amorphous B63Mg23Si9P5 oxide by r2SCAN with HSE06's shift (remark: a learned potential made the glass) -> calculated E<sub>Tauc</sub> 7.17 eV, n (λ = 633 nm) 1.508
Hf<sub>21.1</sub>Al<sub>8.6</sub>Sc<sub>6.1</sub>O<sub>64.2</sub> glass by r2SCAN with HSE06's shift (remark: a learned potential made the glass) -> calculated E<sub>Tauc</sub> 5.47 eV, n (λ = 633 nm) 2.024
amorphous Si80Ti15Al5 oxide by r2SCAN with HSE06's shift (remark: a learned potential made the glass) -> calculated E<sub>Tauc</sub> 4.87 eV, n (λ = 633 nm) 1.559
Si<sub>23.1</sub>Y<sub>14.8</sub>O<sub>49.7</sub>N<sub>12.4</sub> glass by r2SCAN with HSE06's shift (remark: a learned potential made the glass) -> calculated E<sub>Tauc</sub> 5.04 eV, n (λ = 633 nm) 1.813